r2SCAN predicts that VMn₂As (110) (Fm3̄m) (d_slab = 4.0 Å) (remark: doubtful) has a work function of 4.51 eV. r²SCAN+SOC gives Ba₃Ag₂Sn₂ (010) (C2/m) (d_slab = 9.9 Å) a work function of 2.61 eV. HSE06 predicts that CaMgAl (101̄0) (P6̄2m) (d_slab = 13.5 Å) has a work function of 3.10 eV. PBEsol predicts that the (100) surface of SrMnNiAs2 (I-4m2) (4.0 Å film) has a work function of 4.35 eV.